First-principles data

Q: What does HISS + one-dimensional multiphonon theory with HSE06 coupling give for a defect pair of a vacancy on the O sublattice and an Al substitutional on Ga in IGZO (InGaZnO4) [P2/m, No. 10] (no cation disorder, O site with first shell of 1 Ga + 3 In at mean distance 2.15 Å, net spin moment 0 μB in charge state +2 and 1 μB in charge state +1) (remark: one charge is never the lowest (negative U); the pair isn't bound at some charges; from an extrapolated curve; near or past the s-wave limit, so it only shows fast capture; such values missed their lab check badly, and real capture can be far faster)?
A: The direct MPE electron capture cross section at 300 K (initial charge +2) is 6.6e-13 cm².

Experimentally, NiIn (P6/mmm) has a = 5.25 Å (CoSn type (B35)).
Q: What does DFT-r2SCAN give for ε-NiIn?
A: The lattice parameter along the a axis is 5.218 Å and the unit-cell edge length c is 4.332 Å.

Q: What does DFT-PBEsol give for monolayer GeSe (SnS type) (ε_biaxial = -2%, optimised from a polar initial guess) (remark: not checked against measurements)?
A: The energy of the valence band top measured from the vacuum level above is -3.951 eV and the EC − E_vac,top is -3.431 eV.

Q: What does DD-PBE0 on HSE06 geometries give for Sn on Zn's site next to a vacancy of Zn in wurtzite ZnO [P63mc] (charge +1, spin 1/2, about C1 symmetry, nucleus: O with 4 Zn at 1.95 to 1.99 Å, 3.02 Å from the atom with the most spin)?
A: The a_iso(¹⁷O) is -3.91 MHz, the ¹⁷O anisotropic hfi parameter (A∥ − a)/2 is -6.21 MHz, the quadrupolar coupling constant χ of oxygen-17 is -0.64 MHz and the net spin within the atom's Voronoi cell is 0.034 electrons.

Task: estimate the r2SCAN+rVV10 result for a free-standing (001) film of 8 cation layers cut from tetragonal (P42/nmc) ZrO2 (indexed on a 3.6 × 3.6 × 5.2 Å cell, in-plane lattice relaxed, with areas as cut, bare) (remark: not checked against measurements; the film left that phase as it relaxed, and what it became depends on the search).
Answer: average bond length of 2-fold coordinated surface O 1.99 Å, mean net Bader charge of surface O coordinated to 2 metal atoms -1.25 e, average bond length of 4-fold coordinated surface O 2.23 Å and mean net Bader charge of surface O coordinated to 4 metal atoms -1.37 e

Task: estimate the RPBE ΔSCF on r2SCAN+rVV10 geometries result for an F atom (bonded to Mo) of intact adsorbed MoF6 on bare C54-TiSi2(001) (coverage 0.64 per nm²) (remark: not checked against measurements; the thin slab distorts; the surface is metastable, as it has a lower form; partly dissociated, with a bond stretched by over 18%; at best metastable, as a reacted form is lower; a bond of the surface opens).
Answer: F 1s core-electron binding energy shift (ΔCEBE) relative to F bound to Mo in an isolated MoF6 molecule once the adsorbate-free substrate's work function is added -5.65 eV

Task: estimate the CCSD(T)//ωB97X-D3(BJ) result for dissociative electron attachment to gas-phase SeOF yielding O⁻ and SeF (remark: not checked against measurements).
Answer: thermochemical threshold Eth(0 K) 2.94 eV

Q: What does rev-vdW-DF2 on r2SCAN+rVV10 geometries give for the reaction Si-CH3 + H2O → Si-OH + CH4 of one molecule with one Si-CH3 bond in carbon-doped oxide (SiCOH) with one CH3 per Si (amorphous Si22C22O33H66 model) (one site picked for a low-lying TS, d(Si–C) = 1.84 Å, attacked Si bound to 3 O + 1 C, leaving C to 3 H + 1 Si, ∠Si–C–X = 111°, 111°, 112°) (remark: the same calculation in r2SCAN+rVV10 missed its lab check on reaction energies; the glass is a bond-switching model)?
A: The ΔEr (free gas + empty glass → reacted glass + free gaseous byproduct, < 0 if favorable) is -1.18 eV.